Task: estimate the r²SCAN result for cleavage through a sheet of Al on Ru sites in the (0001) plane of Ru (P63/mmc) (15.79 Al per nm² or 1 per primitive cell of the plane, neutral cell, cut between atomic planes 2.13 Å apart) (remark: not checked against measurements).
Answer: change in unrelaxed cleavage energy per Al atom with respect to the pristine crystal -0.26 eV, σ_max of the rigid traction–separation curve 38.5 GPa and relative change in peak traction with respect to the pure crystal -0.5 %